DFT results

According to HSE06, PuSbI₆ in C2 has a theoretical monolayer band gap of 2.72 eV.

According to r2SCAN with HSE06 band edges, an O dopant on a Se site in RuAsSe in P2₁ (site 2a: 0.16 0.37 0.57) has a number of unpaired electrons (q = 0) of 0.00, a number of unpaired electrons (q = -1) of 1 and a number of unpaired electrons (q = -2) of 0.00.

According to r2SCAN+rVV10, the (101) surface plane of AgCuIn₂Se₄ in I4̄2m (outermost layer Ag, subsurface Se) has a WF of 4.30 eV.

At the r2SCAN+rVV10 level, NiTeSe₂ in P2₁ shows an energy above the convex hull of 113 meV/atom, an atomisation energy per atom of 3.35 eV per atom, a calculated density of 6.15 g/cm³ and a heat of formation with spin-orbit effects included of -0.142 eV per atom.

At the r2SCAN with HSE06 band edges level, a vacant Sr site in ordered Sr₀.₅Ca₀.₅F₂ in R3̄m (at the chemical potential limit most favorable to the defect) (remark: further charges may be stable) shows a defect formation energy with E_F halfway between the VBM and CBM of -1.42 eV.

At the r2SCAN with HSE06 band edges level, a vacant Al site in andalusite (Al₂SiO₅) (Wyckoff 4e, x = 0, y = 0, z = 0.24) shows a PL band width W(300 K) for electron capture by the -2 state of 0.85 eV.

At the HSE06 level, a La dopant on a Hg site in ordered Hg₀.₅Zn₀.₅S in P4̄m2 shows a (+1/0) donor level above the valence band of 1.54 eV and a (+1/0) donor level below the conduction band of 0.00 eV.

At the r2SCAN+rVV10 level, the (010) surface plane of Cd₃TeSe₂ in Fdd2 (outermost layer Se, subsurface Cd₂Te) shows a mean in-plane tensile surface stress of 0.4 N/m.

At the HSE06 level, a Sn dopant on a Ga site adjacent to a S dopant on an O site in β-gallium(III) oxide (remark: shallow levels aren't counted) shows a lowest stable q of 1 e.

At the r2SCAN+rVV10 level, a neutral N vacancy in CH3CsN2O in P212121 (site 4a at 0.22 0.69 0.92, N-rich) shows a formation energy of the unrelaxed defect of 4.72 eV and a variation of the total magnetic moment of 1 μB.

According to HSE06, a P dopant on a N site adjacent to a Be dopant on a Ga site in wurtzite gallium(III) nitride (remark: Be_Ga–P_N can rearrange into a lower defect) has an association energy for (Be_Ga-P_N)⁺¹ formed from Be_Ga⁰ + P_N⁺¹ (> 0 is attractive) of 1.79 eV, an association energy for (Be_Ga-P_N)⁰ formed from Be_Ga⁰ + P_N⁰ (> 0 is attractive) of 1.15 eV and an association energy for (Be_Ga-P_N)⁻¹ formed from Be_Ga⁻¹ + P_N⁰ (> 0 is attractive) of 0.41 eV.

At the r2SCAN with HSE06 band edges level, an Al interstitial in ordered Sc₀.₅Al₀.₅N in Pmc2₁ (remark: further charges may be stable) shows an E_ZPL (hole capture, initial charge +2) of 3.00 eV, a Franck-Condon shift d_FC for capture of a hole by a center of charge +2 of 0.66 eV, a mean energy of the phonons coupled to hole capture by a centre of charge +2 of 66 meV, a S (Huang–Rhys, lower bound) for h⁺ capture at q = +2 of 9.9, a classical energy barrier for hole capture by multiphonon emission at charge +2 of 2.07 eV and an emission peak energy for radiative hole capture in charge state +2 of 2.34 eV.

At the r²SCAN level, the (101̄1) surface plane of Sc₃Ti₅N₈ in R3̄m (outermost layer a half layer of Sc₂Ti₂, subsurface 4 N) shows a WF of 3.71 eV.

According to r2SCAN+rVV10 with HSE06 band edges, a Li dopant on a Cd site in ordered Cd₀.₈Zn₀.₂Se in R3m (3a (0, 0, 0.2), allowed μ_i giving the lowest defect ΔH_f) (remark: further charges may be stable) has a defect formation energy ΔH_D,q (q = +1, E_F = E_V) of 1.44 eV and a defect formation energy ΔH_D,q (q = -1, E_F = E_V) of 1.05 eV.

At the r2SCAN with HSE06 band edges level, a vanadium dopant on a Be site in chalcopyrite beryllium silicon nitride shows a PL band width W(300 K) for electron capture by the +2 state of 0.64 eV.

According to r²SCAN, a substitutionally disordered alloy of Ga₀.₉₃₈V₀.₀₆₂N in P6₃mc has a mean first-shell distance R for Ga–N pairs of 1.95 Å and a mean first-shell distance R for V–N pairs of 1.98 Å.